Simulation summary

[r2SCAN shifted to the HSE06 gap] In3(PO4)2 (I-43d, #220): photon energy at which the direct absorption coefficient reaches 10 μm⁻¹ = 4.56 eV, α at 589 nm (direct transitions only) = 0.00 per μm, ideal solar cell efficiency for a 0.5 μm thick absorber with direct absorption only = 0.0 %